DFT results

- I4mm BaSrTi<sub>2</sub>O<sub>6</sub>(100) [perovskite (110)]/Fm-3m Li<sub>2</sub>S(110) interface: r²SCAN+rVV10 with HSE06 band edges valence band lineup (BaSrTi<sub>2</sub>O<sub>6</sub> measured from Li<sub>2</sub>S) -1.91 eV, conduction band lineup (BaSrTi<sub>2</sub>O<sub>6</sub> measured from Li<sub>2</sub>S) -2.93 eV
- Fm-3m CaF2(111) on R-3m NaErS2(0001): r²SCAN+rVV10 with HSE06 band edges (remark: 4f levels left out) valence band lineup (CaF<sub>2</sub> measured from NaErS<sub>2</sub>) -4.87 eV, conduction band lineup (CaF<sub>2</sub> measured from NaErS<sub>2</sub>) 1.48 eV
- Fm-3m HfO2(110) on C2/c Ta2O5(100): r²SCAN+rVV10 with HSE06 band edges valence band lineup (HfO<sub>2</sub> measured from Ta<sub>2</sub>O<sub>5</sub>) -0.147 eV, conduction band lineup (HfO<sub>2</sub> measured from Ta<sub>2</sub>O<sub>5</sub>) 0.599 eV
- Fm-3m PbS(100)/Fm-3m PbTe(100) interface: r²SCAN+rVV10 with HSE06 band edges valence band lineup (PbS measured from PbTe) 0.245 eV, conduction band lineup (PbS measured from PbTe) 0.303 eV [measured: the interface of PbS with PbTe: valence band offset 0.32 eV (PbS's edge is the higher, film, superlattice, derived from fitted carrier densities, magnetic-field-dependent Hall effect)]
- F-43m ZnS(110)/Pnma CaSnO<sub>3</sub>(010) interface: r²SCAN+rVV10 with HSE06 band edges valence band lineup (ZnS measured from CaSnO<sub>3</sub>) 1.55 eV, conduction band lineup (ZnS measured from CaSnO<sub>3</sub>) 0.747 eV
- P6<sub>3</sub>mc ZnO(11-20)/P2<sub>1</sub> HfZrO<sub>4</sub>(10-2) [ferroelectric hafnia (210)] interface: r²SCAN+rVV10 with HSE06 band edges valence band lineup (ZnO measured from HfZrO<sub>4</sub>) 0.678 eV, conduction band lineup (ZnO measured from HfZrO<sub>4</sub>) -2.52 eV
- F-43m AlP(110)/Fm-3m BaTe(100) interface: r²SCAN+rVV10 with HSE06 band edges valence band lineup (AlP measured from BaTe) -0.404 eV, conduction band lineup (AlP measured from BaTe) -0.182 eV
- Pm-3m BaSnO<sub>3</sub>(110)/Fm-3m HfO<sub>2</sub>(110) interface: r²SCAN+rVV10 with HSE06 band edges valence band lineup (BaSnO<sub>3</sub> measured from HfO<sub>2</sub>) -0.538 eV, conduction band lineup (BaSnO<sub>3</sub> measured from HfO<sub>2</sub>) -3.39 eV